Q: What does r2SCAN give for ordered MgSe₀.₈S₀.₂ (space group Immm)?
A: The formation energy is -1.50 eV per atom.